Calculated properties

crystal & space group & case & theory & remark & result \\
\hline
Pb3Ba & - & (0001)-cut slab, ~14 Å thick, outermost Pb replaced by Sb & HISS & - & vacuum work function 3.49 eV \\
Al2Zn4Sc3(010) surface & C2/m & film 4.3 angstroms in thickness & HSE06 & doubtful: the cells may differ in a second way, such as a distortion that only some of them made, so their differences needn't come from the stated change & density of states within about 0.2 eV of the Fermi energy 0.563 states/eV per atom \\
NdTeCl & - & (001)-cut slab, ca. 8 Å thick & MS0 & - & electron affinity (EA) 5.28 eV \\
Mn2CoS4 & C2/m & - & PBEsol & not the ground state & calculated E_gap 0.00 eV \\
Pt5Ag7 & Pm & neutral Ag vacancy (site 6 of 7), 36-atom cell & HISS & - & density of states within about 0.4 eV of the Fermi energy 0.312 states/eV per atom \\
MoHfN2(11-20) surface & P-6m2 & film 4.4 angstroms in thickness & PBEsol & - & density of states within about 0.2 eV of the Fermi energy 0.670 states/eV per atom \\
RuNb5 & C2/m & - & PBEsol & - & density of states within about 0.4 eV of the Fermi energy 0.815 states/eV per atom \\
ordered Li0.5Na0.5PbBr3 & R3 & - & PET-OMat-S+D3(BJ) (machine-learned potential) & - & B0 21 GPa \\
Hf2S3 & - & (010)-cut slab, ~11 Å thick, outermost S replaced by O & PBEsol & - & density of states within about 0.2 eV of the Fermi energy 0.431 states/eV per atom \\
HfFe4Ge6 & I-42m & (001) surface, 4.3 Å film & r2SCAN & - & avg. NN distance rNN 2.491 Å; extent of the slab's atomic coordinates along the surface normal 3.281 Å; min. internuclear distance 2.358 Å \\
Sc5IrIn4 & P4/mmm & (110) surface, 6.7 Å film & MACE-MPA-0 (machine-learned potential) & - & specific surface energy 1.04 J m-2 \\
BiCuCa & P31m & neutral Ca-site vacancy (VCa), 27-atom supercell, elemental reference states & HSE06 & doubtful: it includes the strain energy of another functional's geometry & formation enthalpy 2.67 eV \\